| formula | space group | functional | result |
|---|---|---|---|
| AgSc5Se8 | F-43m, #216 | r2SCAN+rVV10 | energy above hull 58 meV/atom; cohesive energy 5.00 eV/atom; density 4.57 g/cm³ |
| Ba2AlIrO6 | Fm-3m, #225 | DFT (r2SCAN) | mean spins with what they induce (Ir) 1.99 μB |
| EuMnI4 | P2/m, #10 | r2SCAN+U+rVV10 | formation energy -1.32 eV per atom |
| Pb4VSb3O13 | Cm, #8 | r2SCAN+U | magnetic moment 0.00 μB per atom |
| LaRh2Ge2 | I4/mmm, #139 | DFT (r2SCAN) | plasma frequency 4.00 eV; rms Fermi velocity 5.01 ×10⁵ m/s; resistivity times mean free path 16.7 ×10⁻¹⁶ Ω m²; lowest plasma frequency 3.21 eV; highest plasma frequency 5.23 eV; resistivity times mean free path along best axis 10.7 ×10⁻¹⁶ Ω m² |
| ZnPt2O6 | P-31m | DFT (r2SCAN) | magnetisation 0.24 T; spin polarisation at Fermi level -100 % |
| YPt4Ge12 | Im-3 | DFT (r2SCAN) | plasma frequency 3.60 eV; rms Fermi velocity 4.08 ×10⁵ m/s; resistivity times mean free path 17.8 ×10⁻¹⁶ Ω m² |
| Ti3SnO8 | Immm | DFT (r2SCAN) | electrons per atom (filled shells, Ti 3d) 1.9; band centre from the valence band top (filled shells, Ti 3d) -3.56 eV; electrons per atom (filled shells, Sn 5s) 0.6; band centre from the valence band top (filled shells, Sn 5s) -6.83 eV; electrons per atom (filled shells, Sn 5p) 0.8; band centre from the valence band top (filled shells, Sn 5p) -4.44 eV |